First-principles data

## As2Te3O11 in P-1, at 300 K
r2SCAN+rVV10 results
median free path (heat carriers): 28 nm
median speed (heat carriers): 2.2 km/s
median lifetime (heat carriers): 13 ps

## CsPb in I41/acd, at 300 K
DFT (r2SCAN) results
median free path (heat carriers): 13 nm
median speed (heat carriers): 0.99 km/s
median lifetime (heat carriers): 13 ps